We ran transition-state theory on r²SCAN+rVV10 (no better than guessing on published processes) on the initial uptake of Si2H6 with no inhibitor on Si0.5Ge0.5(100)-(2×1), with one H on each dimer atom versus amorphous SiO2 with 4.1 OH per nm² (precursor at 10 Pa) (remark: this method missed its lab check on sticking probabilities; first steps on ideal surfaces, not a film's selectivity; one patch of a glass that a learned potential made; the slab has a lower form; this approach missed its lab check on selectivity) and found that its log10 of the uptake rate on H-terminated SiGe over that on SiO2 (400 °C) is -3.9, its log10 of the uptake rate on H-terminated SiGe over that on SiO2 (500 °C) is -3.3 and its log10 of the uptake rate on H-terminated SiGe over that on SiO2 (600 °C) is -3.0.